We ran HSE on a zinc–gallium defect pair (Zn_Al–Ga_Al) in α-Al2O3 (space group R-3c) (charge +1, spin 1, about C1 symmetry, nucleus: Al with 6 O at 1.83 to 1.99 Å, 1.89 Å from the atom with the most spin) (remark: HSE06, which gave the structure, may spread the hole too far; the isotropic part lacks core polarization) and found that its a_iso(²⁷Al) is -11.6 MHz and its axial part b of the aluminum-27 hyperfine interaction (A∥ = A_iso + 2b) is 0.60 MHz. We ran HSE on Pca2₁ HfO2 with Sc on 3.12% and P on 3.12% of the cation sites (stress-free, one Hf30ScPO64 SQS, monodomain, 1 = long axis, 3 = polarization direction with fluorite as the nonpolar reference) (remark: not checked against measurements) and found that its elastic stiffness constant C11 is 327 GPa, its elastic stiffness constant C22 is 382 GPa, its elastic stiffness constant C33 is 380 GPa, its elastic stiffness constant C23 is 130 GPa, its elastic stiffness constant C13 is 97 GPa and its elastic stiffness constant C12 is 124 GPa. We ran DD-PBE0 on HSE06 geometries on carbon substituting for oxygen (C_O) in cubic In2O3 (charge +3, spin 1/2, about C1 symmetry, nucleus: In with 5 O at 2.11 to 2.18 Å, 3.32 Å from the atom with the most spin) (remark: this charge is never the stable one; the isotropic part lacks core polarization) and found that its A_iso(¹¹⁵In) is 916 MHz and its anisotropic ¹¹⁵In hyperfine interaction constant b (A∥ = a + 2b) is 35.4 MHz. We ran r2SCAN+rVV10 on initially bare Ag(111), after adsorbing 13.9 N per nm² (0.86 nm² cell) (remark: a rebuilt layer, which a real surface needn't reach; the slab may be too thin) and found that its N_broken (back bonds, per cell) is 3. When a free-standing 1.01 nm thick (110) film of Nb3Al (space group Pm-3n) (11 atomic layers, both faces Nb-terminated and cut 0.92 Å above the next Al layer, 300 K, current along [001]) is calculated with PBEsol on rescaled r2SCAN geometries (remark: not checked against measurements; functionals differ widely on its moments), the ballistic conductance per unit width for a Fermi level shift of -0.2 eV is 6.25 G₀/nm, the ballistic conductance per unit width for a Fermi level shift of -0.1 eV is 6.69 G₀/nm, the ballistic conductance per unit width for a Fermi level shift of +0.1 eV is 6.30 G₀/nm and the ballistic conductance per unit width for a Fermi level shift of +0.2 eV is 4.40 G₀/nm. We ran detailed balance with unit sticking on r2SCAN+rVV10//rev-vdW-DF2 on Al(N(CH3)2)2I adsorbed on Al/Cu-terminated θ-CuAl2(101) (remark: the same calculation in rev-vdW-DF2 missed its lab check on binding energies) and found that its common logarithm of the desorption rate coefficient k_des in s⁻¹ at 200 °C is -9.2, its common logarithm of the desorption rate coefficient k_des in s⁻¹ at 300 °C is -4.1 and its common logarithm of the desorption rate coefficient k_des in s⁻¹ at 400 °C is -0.6. We ran r2SCAN molecular dynamics on the recoil ejection of GaF from the surface of restructured form of amorphous InGaZnO4 with OH, subsequently with OH swapped for F at 6.9/nm² (kick along the outward normal to the group GaF as a whole with ligands that it shared with its neighbours, which has 3 Ga-O, 1 Ga-F and 1 F-In bonds to the surface and whose Ga lies 1.70 Å below the highest atom, 1.16 nm² cell at 0 K, one trajectory after a recoil of 14.17 eV) (remark: a learned potential made the glass) and found that its PE gain (t = 96.14 fs) is 9.93 eV, its PE gain (t = 120.14 fs) is 10.41 eV, its PE gain (t = 146.6 fs) is 9.87 eV, its PE gain (t = 180.91 fs) is 10.34 eV, its PE gain (t = 218.61 fs) is 10.99 eV and its PE gain (t = 260.04 fs) is 10.13 eV. When gaseous AuMe(PH3) (name: methyl(phosphine)gold) is calculated with G0W0@ωB97X-D3(BJ)//ωB97X-D3(BJ) (remark: not checked against measurements), the binding energy of occupied level 7 counted down from the HOMO, degenerate levels counted once is 15.1 eV, the binding energy of occupied level 8 counted down from the HOMO, degenerate levels counted once is 20.8 eV and the binding energy of occupied level 9 counted down from the HOMO, degenerate levels counted once is 22.3 eV. When C substituting for Si near the interface of nitrided SiO2 with 4H-SiC(11-20) (6.8 Å into the 4H-SiC from interface 1, at a site bonded to 4 C, Fermi level at the VBM of 4H-SiC, against graphite and Si) is calculated with r²SCAN (remark: one site in one model; not checked against measurements), the E_form(q = 0) is 3.81 eV. We ran ωB97X-D3(BJ) on the reaction of AlH(CH3)2 with CH3CH2OH to form Al(CH3CH2O)(CH3)2 and H2 in the gas phase and found that its Al–H bond distance (reacting bond, first reactant) is 1.59 Å, its Mayer bond index for the Al-H bond that reacts in the first reactant is 0.94, its Hirshfeld partial charge on the Al atom of the first reactant is 0.55 e, its d(H–O) of the reacting bond in the second reactant is 0.96 Å and its Mayer bond order of the second reactant's reacting hydrogen–oxygen bond is 0.98. We ran harmonic transition-state theory on RPBE//rev-vdW-DF2 on scission of adsorbed CF3C(O)2CHC(CF3)O to hexafluoroacetylacetonate (hfac*) and O* on Ir(100) (hfac: hexafluoroacetylacetonate) and found that its 200 °C forward rate constant, log10(k/s⁻¹) is 8.7, its 300 °C forward rate constant, log10(k/s⁻¹) is 9.4, its 400 °C forward rate constant, log10(k/s⁻¹) is 9.8 and its log₁₀(k_−1/s⁻¹), reverse step, per site with θ = 1 for each reacting adsorbate, T = 300 °C is 2.1. We ran r²SCAN on a nitrogen–boron defect pair (N_i–B_Ga) in hexagonal GaN (charge +1, Cs symmetry, local vibrational mode: the 7th highest of 8, shared by the defect's B and N, in a phonon gap) (remark: its lab check passed, but had no case like this) and found that its isotopic shift in harmonic frequency on replacing the defect's ¹⁴N with ¹⁵N is -6.3 cm^-1, its Δω_harm (¹¹B→¹⁰B at defect B) is 2.3 cm^-1 and its isotopic shift in harmonic frequency on replacing ¹⁴N with ¹⁵N at a site 1.65 Å from the defect's B is -1.7 cm^-1.